DFT results

Within N12, HfCdZn4 in P4/mmm is found to have a DOS within ~0.2 eV of EF of 0.307 states/eV per atom.
Within GGA-PBEsol, the iron cobalt germanide Fe2CoGe in P4/mmm, No. 123 ((100) biaxial strain, ε = -0.5%) is found to have a DOS within ~0.2 eV of EF of 0.886 states/eV per atom, a mean magnitude of the group velocity on the Fermi surface of 1.855 10⁵ m/s, a spin polarisation of the electronic states near the Fermi level of -60.08 %, a highest spin moment of any atom of 2.268 μ_B, an energy relative to the unstrained structure of 0.243 meV/atom and a mean biaxial stress (tension positive) of -0.565 GPa.
ZnV4GeC2 in P-6m2, No. 187 was studied in GGA-PBEsol, where its DOS within ~0.2 eV of EF equals 0.570 states/eV per atom, its G_VRH equals 116.9 GPa, its E_VRH equals 289.8 GPa, its C11 equals 340.7 GPa, its C12 equals 99.87 GPa and its C13 equals 122.5 GPa.
Ta5Pd in Cmmm was studied in HSE03, where its DOS within ~0.2 eV of EF equals 0.679 states/eV per atom.
Within AM05, Be3HgSe3Te in P3m1, No. 156 is found to have a DOS within ~0.2 eV of EF of 0.365 states/eV per atom.
the ruthenium nickel germanide RuNiGe in P4/nmm, No. 129 was studied in r²SCAN, where its DOS within ~0.2 eV of EF equals 0.522 states/eV per atom, its spin polarisation of the electronic states near the Fermi level equals -46.23 %, its highest spin moment of any atom equals 1.176 μ_B, its Drude plasma energy ħω_p averaged over directions equals 3.228 eV, its basal-plane Drude plasma energy ħω_p equals 3.292 eV and its free-carrier plasma energy in the c direction equals 3.096 eV.
Within r²SCAN, Ba2Li intermetallic in I4/mcm, No. 140 (fixed Ba2Zn cell) is found to have a DOS within ~0.2 eV of EF of 1.398 states/eV per atom, a Drude plasma energy ħω_p averaged over directions of 2.666 eV, a basal-plane Drude plasma energy ħω_p of 2.424 eV, a free-carrier plasma energy in the c direction of 3.095 eV, a direction-averaged ρλ of 20.53 10⁻¹⁶ Ω m² and a basal-plane ρλ of 25.35 10⁻¹⁶ Ω m².
Within GGA-PBEsol, Mo2PtNi intermetallic in Pmmm, No. 47 is found to have a DOS within ~0.2 eV of EF of 0.861 states/eV per atom, a mean magnitude of the group velocity on the Fermi surface of 3.521 10⁵ m/s, a G_VRH of 117.5 GPa, an E_VRH of 309.2 GPa, a Drude plasma energy ħω_p averaged over directions of 5.581 eV and a direction-averaged ρλ of 8.412 10⁻¹⁶ Ω m².
TaRu7 intermetallic in P-6m2, No. 187 was studied in HSE, where its DOS within ~0.2 eV of EF equals 0.658 states/eV per atom.
Within r²SCAN, PdCu2 intermetallic in C2/m, No. 12 is found to have a DOS within ~0.2 eV of EF of 0.310 states/eV per atom.
Within r²SCAN, MnFePt intermetallic in Imm2, No. 44 (remark: not the ground state) is found to have a DOS within ~0.2 eV of EF of 0.549 states/eV per atom, a mean magnitude of the group velocity on the Fermi surface of 4.801 10⁵ m/s, a spin polarisation of the electronic states near the Fermi level of -50.99 % and a highest spin moment of any atom of 3.684 μ_B.
Within HSE, ZrGaAl2 intermetallic in I4/mmm, No. 139 is found to have a DOS within ~0.2 eV of EF of 0.257 states/eV per atom, a mean magnitude of the group velocity on the Fermi surface of 8.062 10⁵ m/s, a G_VRH of 88.51 GPa, an E_VRH of 209.4 GPa, a C11 of 198.6 GPa and a C12 of 100.8 GPa.
Within GGA-PBEsol, the gallium carbide Ga2C in P63/mmc, No. 194 (fixed Al2C cell) is found to have a DOS within ~0.2 eV of EF of 0.111 states/eV per atom.
BaZnAl3 intermetallic in I-4m2, No. 119 was studied in r²SCAN, where its DOS within ~0.2 eV of EF equals 0.336 states/eV per atom, its Drude plasma energy ħω_p averaged over directions equals 4.576 eV, its basal-plane Drude plasma energy ħω_p equals 4.870 eV, its free-carrier plasma energy in the c direction equals 3.924 eV, its direction-averaged ρλ equals 18.18 10⁻¹⁶ Ω m² and its basal-plane ρλ equals 16.95 10⁻¹⁶ Ω m².
Within LDA (VWN), ScRhCuSi in F-43m (on the lattice of ScRhCuAl) is found to have a DOS within ~0.2 eV of EF of 0.546 states/eV per atom and a mean magnitude of the group velocity on the Fermi surface of 4.303 10⁵ m/s.
Nb2VZn in P4/mmm was studied in rVV10, where its DOS within ~0.2 eV of EF equals 0.909 states/eV per atom and its mean magnitude of the group velocity on the Fermi surface equals 3.167 10⁵ m/s.
the titanium silver antimonide TiAg2Sb in P4/mmm, No. 123 was studied in GGA-PBEsol, where its DOS within ~0.2 eV of EF equals 0.567 states/eV per atom, its mean magnitude of the group velocity on the Fermi surface equals 3.874 10⁵ m/s, its G_VRH equals 44.51 GPa, its E_VRH equals 118.2 GPa, its C11 equals 166.8 GPa and its C12 equals 116.4 GPa.
Within HSE12, Ag5Sn intermetallic in R32, No. 155 is found to have a DOS within ~0.2 eV of EF of 0.235 states/eV per atom.
TaIrNi intermetallic in Imm2, No. 44 was studied in SOGGA, where its DOS within ~0.2 eV of EF equals 0.608 states/eV per atom, its mean magnitude of the group velocity on the Fermi surface equals 3.105 10⁵ m/s, its Drude plasma energy ħω_p averaged over directions equals 3.764 eV and its direction-averaged ρλ equals 14.89 10⁻¹⁶ Ω m².
Hf3TaP in Pm-3m was studied in HSE, where its DOS within ~0.2 eV of EF equals 0.399 states/eV per atom, its G_VRH equals 76.32 GPa, its E_VRH equals 193.3 GPa, its C11 equals 310.5 GPa, its C12 equals 51.86 GPa and its C44 equals 52.83 GPa.
MgZrNi2 intermetallic in Fm-3m, No. 225 was studied in GGA-PBEsol, where its DOS within ~0.2 eV of EF equals 0.707 states/eV per atom and its mean magnitude of the group velocity on the Fermi surface equals 4.599 10⁵ m/s.
ScZr3 intermetallic in Pmm2, No. 25 was studied in r²SCAN (remark: doubtful: the average over energy may be far from the value at the Fermi level itself, and can even change the other way), where its DOS within ~0.2 eV of EF equals 0.833 states/eV per atom and its mean magnitude of the group velocity on the Fermi surface equals 2.700 10⁵ m/s.
SrMgGa2Al intermetallic in I-4m2, No. 119 was studied in PBEsol+D3(BJ), where its DOS within ~0.2 eV of EF equals 0.270 states/eV per atom.
Within r²SCAN, Mg3TiRh4 in P4/mmm is found to have a DOS within ~0.2 eV of EF of 0.366 states/eV per atom.
the titanium telluride TiTe2 in P63mc, No. 186 was studied in N12-SX, where its DOS within ~0.2 eV of EF equals 0.294 states/eV per atom.
Ba2N2H in C2/c, No. 15 ((001) biaxial strain, ε = +1%) was studied in GGA-PBEsol, where its DOS within ~0.2 eV of EF equals 0.409 states/eV per atom, its energy relative to the unstrained structure equals 0.523 meV/atom and its mean biaxial stress (tension positive) equals 0.442 GPa.
Within r²SCAN, Ta2CrCo intermetallic in Fm-3m, No. 225 (fixed Ta2CrRu cell) is found to have a DOS within ~0.2 eV of EF of 0.542 states/eV per atom, a mean magnitude of the group velocity on the Fermi surface of 3.232 10⁵ m/s, a spin polarisation of the electronic states near the Fermi level of 65.94 % and a highest spin moment of any atom of 1.471 μ_B.
VPtSSe3 in Pm was studied in OFR2, where its DOS within ~0.2 eV of EF equals 0.117 states/eV per atom, its spin polarisation of the electronic states near the Fermi level equals 46.57 % and its highest spin moment of any atom equals 1.171 μ_B.
Within r²SCAN, the hafnium nitride HfN in P-62m, No. 189 is found to have a DOS within ~0.2 eV of EF of 0.533 states/eV per atom.
the molybdenum arsenide MoAs2 in C2/m, No. 12 (initial structure: C2) was studied in vdW-DF-C09, where its DOS within ~0.2 eV of EF equals 0.369 states/eV per atom.
Within HSE, Ni2Ag2SnSb in P4mm (on the lattice of Ag2Au2SnSb) is found to have a DOS within ~0.2 eV of EF of 0.475 states/eV per atom.
Within vdW-DF-cx, Sc2Cd intermetallic in Cmcm, No. 63 is found to have a DOS within ~0.2 eV of EF of 1.177 states/eV per atom.